PBE run on DyMg3 [Pm-3m] (remark: 4f moments left out) finished: total magnetic moment per atom = 0.00 Bohr magnetons per atom